scission of a ring bond in cyclo[CCHCH(O)CHCHCH]*, yielding CHCHCHCCHCHO*, on Ir(111) / rev-vdW-DF2 / TS bond distance of the cleaving C–C bond: 2.10 angstrom / imaginary frequency of the transition state (magnitude, rigid slab): 403 cm^-1 / Bader charge on the adsorbate in the transition state (net): -0.60 e / change in forward activation energy on including zero-point energy: -0.09 eV
reduced-density amorphous InGaZnO4 (ρ = 5.53 g cm⁻³), O atom (bonded to 2 In and 1 Ga at 1.83 to 2.11 Å), defect-free, quenched sample 2 / LAK on r2SCAN geometries (remark: such values missed their lab check; a learned potential made the glass) / oxygen-17 quadrupolar coupling C_Q: 5.00 MHz
the gas-phase dissociative electron attachment e⁻ + CrMe2 → CrMe + CH3⁻ / B2GP-PLYP-D3(BJ)//ωB97X-D3(BJ) (remark: not checked against measurements) / minimum energy thermochemically required for the reaction at 0 K: 1.98 eV
CH3 adsorbed on Al-terminated Al3Ta(110) / detailed balance with unit sticking on optB88-vdW//rev-vdW-DF2 (remark: the same calculation in rev-vdW-DF2 missed its lab check on binding energies) / log10 of the desorption rate constant in s⁻¹ at 200 °C: -6.3 / log10 of the desorption rate constant in s⁻¹ at 300 °C: -2.6 / log10 of the desorption rate constant in s⁻¹ at 400 °C: 0.0
second intermediate in the aqueous cleavage of the Si-N bond of Si(OH)2F-NHSiH3 (a cluster model of silicon nitride) by water, 3 further explicit waters, in pure water, associative path; at this point: adduct / ωB97M-V/SMD//B3LYP-D4 / Wiberg index of the scissile Si–N bond to the leaving group: 0.76 / IAO charge on the central Si atom: 1.87 e / IAO charge on the leaving N: -1.19 e
AlH(CH3)2* dissociation to Al(CH3)2* and H* on the Al/Sc-terminated Al3Sc(111) surface at a preadsorbed Al coverage of 16.4 nm⁻², 1.16 nm² cell / rev-vdW-DF2 (remark: this method puts whole depositions too far uphill; the surface itself rearranges; the layer rearranges into a lower form than its reference; an adsorbed state may be short-lived) / energy change of the surface reaction, each species adsorbed on its own: 0.19 eV
bare W(110), reaction [C4H4N]* + Mo(CO)6 → [C4H4N]Mo(CO)5* + CO at a full inhibitor layer of pyrrole (bound by pyrrole → C4H4N* + ½ H2; 4.7 per nm²), less one molecule per cell,, 1.48 nm² cell / r2SCAN+rVV10 (remark: not checked against measurements; from a constrained structure, not a true saddle) / transition-state energy relative to the separated reactants: 2.61 eV / transition-state energy relative to the adsorbed state: 3.55 eV
the gas-phase ion-pair formation e⁻ + TaCl4I → TaCl4⁺ + I⁻ + e⁻ / ωB97M-V//ωB97X-D3(BJ) (remark: not checked against measurements) / minimum energy thermochemically required for the reaction at 0 K: 6.26 eV
Al3Pt5 (Pbam, no. 55), r2SCAN structure, axes c < a < b / HSE / product of bulk resistivity and electron mean free path for current along a, with constant mean free path: 24.7 ×10⁻¹⁶ Ω m² / ρλ along the b axis at constant λ: 14.4 ×10⁻¹⁶ Ω m² / ρλ along the c axis at constant λ: 23.2 ×10⁻¹⁶ Ω m² / ρ·λ (constant-MFP model, with ρ taken as 3/Tr σ): 19.6 ×10⁻¹⁶ Ω m²
methyl-functionalized amorphous SiO2 (model of SiOCH) with 2.8 Si-CH3/nm² and 1.4 OH/nm², reaction imidazole → N2C3H3* + H* (by N-H scission, opening one of the surface's Si-O bonds), 1.45 nm² cell, gas at 10 Pa / transition-state theory on optB88-vdW//r2SCAN+rVV10 (remark: r2SCAN+rVV10 missed its lab check on sticking probabilities; a lower path may exist; one patch of a glass that a learned potential made; the slab may have a lower form; with estimated vibrations) / decadic logarithm of the rate coefficient in s⁻¹ for reaction out of the adsorbed state at 250 °C: -11.8
Cu (111), bare, bis(cyclopentadienyl)ruthenium adsorbed on a full inhibitor layer of aniline (bound by aniline → C6H6N* + ½ H2; 5.4 per nm²), 1.48 nm² cell, gas at 10 Pa / transition-state theory on rev-vdW-DF2//r2SCAN+rVV10 (remark: not checked against measurements; with estimated vibrations) / log10 of the equilibrium fractional coverage of the molecular (non-dissociated) precursor state at 250 °C, ignoring its reactions: -9.4
an adlayer of SiH on Co(0001), 0.85 nm² cell / r2SCAN+rVV10//rev-vdW-DF2 (remark: not checked against measurements; its magnetic state may differ from rev-vdW-DF2's) / mean formation energy per adsorbate at 9.4 per nm², against SiH4(g) and H2(g): -1.19 eV / mean formation energy per adsorbate at 11.8 per nm², against SiH4(g) and H2(g): -0.99 eV / mean formation energy per adsorbate at 14.1 per nm², against SiH4(g) and H2(g): -0.91 eV / mean formation energy per adsorbate at 15.3 per nm², against SiH4(g) and H2(g): -0.76 eV / mean formation energy per adsorbate at 18.8 per nm², against SiH4(g) and H2(g): -0.22 eV
amorphous InGaZnO_x (In/Ga/Zn molar ratio 1/4/1), O atom (bonded to 3 Ga; 3.14 Å from the defect) at an O vacancy (charge +2; the missing O was bonded to 1 In and 2 Ga; nearest metals Ga at 2.6 Å, In at 2.7 Å, Ga at 3.1 Å, Ga at 3.3 Å and Zn at 3.4 Å) / r²SCAN (remark: such values missed their lab check; a learned potential made the glass; includes a lasting rearrangement of the glass) / oxygen-17 quadrupolar coupling C_Q: 6.60 MHz / asymmetry parameter η of the electric field gradient tensor: 0.05
bare Rh(111), surface Rh atom (bonded to H and 9 Rh; level with the adsorbate-free surface's top heavy atom; one of 3 alike) beside adsorbed atomic H, coverage 1.01 per nm² / r2SCAN ΔSCF on r2SCAN+rVV10 geometries / Fermi-referenced Rh 3d5/2 XPS binding energy calibrated to a single measured peak: 306.81 eV / rhodium 3d5/2 core-electron binding energy shift (ΔCEBE) from the same level in the substrate: -0.41 eV / initial-state contribution to the Rh 3d5/2 core-level shift relative to the substrate peak: -0.46 eV / Rh 3d5/2 XPS shift due to final-state effects, measured from the substrate's own peak: 0.05 eV
initially clean rutile TiO2(110) with 7.8 O atoms per nm² each replaced by 2 Cl atoms, 1.15 nm² cell / r2SCAN+rVV10 (remark: a rebuilt layer, which a real surface needn't reach; sensitive to the slab's thickness) / mean net atomic charge (Bader) before modification, surface Ti that gains 1 added Cl neighbours: 2.34 e / mean QTAIM (Bader) atomic charge of surface Ti in the modified surface, 1 added Cl attached: 2.28 e / initial mean bond distance to back-bonded O neighbours, intact bonds, for surface Ti that takes up 1 added Cl: 1.950 angstrom / mean bond distance from surface Ti carrying 1 added Cl to its back-bonded O neighbours, intact bonds, after modification: 1.938 angstrom
the reaction CF2C(O)O* → CFC(O)O* + F* on Ru(0001) / optB88-vdW//rev-vdW-DF2 (remark: the same calculation in rev-vdW-DF2 missed its lab check) / reaction barrier measured from the adsorbed reactant: 0.41 eV
dissociative electron attachment to gas-phase HCNH producing NH⁻ and CH, parent molecule: iminomethyl radical / r2SCAN-D4//ωB97X-D3(BJ) (remark: not checked against measurements) / minimum energy thermochemically required for the reaction at 0 K: 6.83 eV
wurtzite AlN alloyed with Zn and Zr at 12.5% and 12.5% of the cation sites, respectively, stress-free, one quasi-random Al36Zn6Zr6N48 cell / r2SCAN+rVV10 / mean qB(Al): 2.50 e / mean qB(Zr): 2.30 e / mean qB(Zn): 1.09 e / mean qB(N): -2.30 e
the reaction Al(N(CH3)2)3* + Ti(CH3)Cl3* → Al(N(CH3)2)3Cl* + Ti(CH3)Cl2* on Al-terminated γ-TiAl(110) / rev-vdW-DF2 (remark: this method puts whole depositions too far uphill) / energy change of the surface reaction, each species adsorbed on its own: 0.36 eV
surface step N2H4* + Cl* → NH2NH* + HCl* on the N/Ti-terminated (100) face of TiN / r2SCAN+rVV10//rev-vdW-DF2 (remark: the same calculation in rev-vdW-DF2 missed its lab check; freeing the products takes more than this barrier; only an estimate, as no saddle converged; a reactant or product has no intact minimum) / Ea relative to separately adsorbed reactants: 1.69 eV
amorphous In-Ga-Zn oxide (In:Ga:Zn = 3:1:1), Ga atom (neighbours O at 1.87, 1.91 and 1.96 Å; nearest metal Ga at 2.89 Å; 1.64 Å from the defect) with the most spin in its sphere at an O vacancy holding one H (charge 0; as H on metal; the missing O was bonded to 3 In and 1 Ga; nearest metals Ga at 1.6 Å, In at 2.3 Å, In at 2.5 Å, In at 3.6 Å and Ga at 3.8 Å) / LAK on r2SCAN geometries (remark: a learned potential made the glass; it may ionize in a larger cell; this form is never the stable one in HSE06) / site-projected s spin magnetisation (PAW sphere): 0.180 electrons / p contribution to the atom's net spin in its projector augmented-wave (PAW) sphere: 0.090 electrons / nd↑ − nd↓ in the atom's PAW sphere: 0.005 electrons
amorphous Si3N4 with 4.3×10¹⁴ cm⁻² NH2 and 4.3×10¹⁴ cm⁻² NH, reaction triazole → C2H2N3* + H* (by N-H scission, opening one of the surface's Si-N bonds; triazole = 1,2,4-triazole), 1.16 nm² cell / ωB97M-V//r2SCAN+rVV10 (remark: r2SCAN+rVV10 missed its lab check on barriers; a lower path may exist; an unconfirmed saddle; its edge-sharing tetrahedra may be unusually reactive; one patch of a glass that a learned potential made; the slab has a lower form) / transition-state energy relative to the adsorbed state: 0.92 eV / transition-state energy relative to the separated reactants: -0.19 eV
the aqueous cleavage of the Si-O bond of Si(OH)3-OGe(OH)3 (a cluster model of SiGe's oxide) by OH⁻, 3 further explicit waters, etchant at 1 mol/L, associative path / ωB97M-V/C-PCM//B3LYP-D4 (remark: this method missed its lab check; the change with temperature is unreliable) / log10 k (Eyring, per bond, k in s⁻¹, 80 °C, 1 M etchant): 5.2
F adatom at the Se surface of suspended single-layer Janus 2H-MoSSe / HSE (remark: such sites, shapes and spins missed their lab check) / total spin magnetisation (q = +1): 0.0 μ_B / nearest-neighbour F–Se distance in charge state +1: 1.74 angstrom / h_F above the outer atomic plane (q = +1): 1.49 angstrom / QB(F) at q = +1: -0.60 e / total spin magnetisation (q = 0): 1 μ_B / nearest-neighbour F–Se distance in charge state 0: 1.96 angstrom